First-principles data

cubic cadmium(II) selenide (F-43m), (110) face, thickness t = 13.2 Å | revPBE | electron affinity: 4.43 eV; vs lab value: CdSe (P63mc): electron affinity = 4.95 eV (approximate value)
MnZnS2 (P3m1), (11-20) surface, 3.8 Å film | r²SCAN (remark: not the ground state) | electron affinity: 3.76 eV
WS₂ (tungsten(IV) sulfide), ultrathin sheet | GGA-PBE | electron affinity: 3.89 eV
Cd₃Se₂S (Imm2), (100) face, thickness t = 6.5 Å | r²SCAN | electron affinity: 4.07 eV
ZrO₂ (zirconium(IV) oxide) (P4₂/nmc), (100) face, thickness t = 5.4 Å | GGA-PBE | electron affinity: 2.21 eV; vs lab value: ZrO2 (phase not stated): electron affinity = 2.4 eV
HfSnS4 (Imma), (110) surface, 7.7 Å film | r²SCAN | electron affinity: 5.22 eV
ordered Cd₀.₅Hg₀.₅Se₀.₅Te₀.₅ (R3m), (11-20) face, thickness t = 6.7 Å | rev-vdW-DF2 | electron affinity: 4.42 eV
C, P substituting for C in a sheet, 3.12% P | rSCAN | electron affinity: 4.18 eV